Calculated properties

crystal & system & theory & remark & result \\
\hline
TiN(001)/HfO$_2$(010)/TiN(001) heterostructure with HfO$_2$ in the monoclinic phase & O on N's site (in the electrode's outer plane; nearest its centre are O at 0.0 Å, Ti at 2.1 Å and Ti at 2.1 Å) in a stack & PBEsol on r2SCAN geometries & atoms' shifts narrowly missed their lab check; one small model of the interface; the stack has a lower, rebuilt form & initial-state N 1s binding-energy shift caused by the defect (one atom 3.1 Å from the defect's centre) 0.04 eV; initial-state O 1s binding-energy shift caused by the defect (mean over 2 atoms 3.2 Å from the defect's centre) 0.06 eV \\
MoO2Cl adsorbed on Mo(110) & - & rev-vdW-DF2 & some starts fell apart, so it may be short-lived & zero-point energy change on adsorption 0.01 eV; net Bader charge on the adsorbate -1.97 e; work function change on adsorption (one adsorbate per 1.12 nm²) -0.24 eV; highest harmonic wavenumber of the adsorbate 437 cm-1 \\
m-hafnium dioxide & Co$_{i}$ defect, spin-polarized, total moment 0 μB at charge state -1 and 1 μB at charge state -2 & r²SCAN & a lower electronic state was found; one charge is never the lowest (negative U); one vibration describes it poorly; one charge would lose its carrier to a band; from an extrapolated curve; such values missed their lab check & Huang Rhys factor (charge -2, from the geometry of charge -1) 59 \\
interstitial-type O defect in an electrode/dielectric/electrode stack of TiN(001) and amorphous Ta$_2$O$_5$ with 5.2 more O per square nanometre & separation of 1.8 Å from the electrode's top atomic plane facing interface 1, areal concentration 8.6×10¹³ cm⁻² & LAK & one site in one model; includes a wider rearrangement of the stack; only its sign was checked against measurements & shift of the electron barrier (positive if the effective work function rises) 0.11 eV \\